First-principles data

According to DFT-HSE06, a (001)-oriented surface of stannite Ag2CdGeSe4 (outermost layer half a plane of Ag, subsurface 2 Se, from the bulk band edges) has a CBM depth below vacuum of 4.53 eV. At the DFT-HSE06 level, a (10-1)-oriented surface of C14H9CuNO5 [#4] (outermost layer CuO2H2, subsurface C2H, from the bulk band edges) shows a CBM depth below vacuum of 3.17 eV. At the DFT-HSE06 level, a (110)-oriented surface of C20H12FeN8Pd [#2] (outermost layer N (out of C2HN), subsurface H, H, C2H (out of C2HN) and C, from the bulk band edges) shows a CBM depth below vacuum of 3.19 eV. According to DFT-r2SCAN, a (001)-oriented surface of KNOF2 [#62] (outermost layer O, subsurface K, from the bulk band edges) has a CBM depth below vacuum of 3.03 eV. At the DFT-HSE06 level, a (10-2)-oriented surface of Cs6Cr2O7 [#14] (outermost layer CsO, subsurface Cs, from the bulk band edges) (remark: The ionisation energy lies outside the usual range, so it may be wrong) shows a CBM depth below vacuum of -1.14 eV. At the DFT-r2SCAN level, a (10-1)-oriented surface of X1-LSO (outermost layer O, subsurface O, O and Lu, from the bulk band edges) shows a CBM depth below vacuum of 1.75 eV. According to DFT-r2SCAN, a (11-20)-oriented surface of manganese ferrocyanide (Mn2Fe(CN)6) [#162] (outermost layer N (out of C2N), subsurface half a plane of C, 2 N, 2 C (out of C2N) and Mn2Fe, from the bulk band edges) has a CBM depth below vacuum of 4.97 eV. According to DFT-r2SCAN, a (103)-oriented surface of Ba2SrO3 [#70] (outermost layer Ba2SrO3, subsurface Ba2SrO3, from the bulk band edges) has a CBM depth below vacuum of 0.78 eV.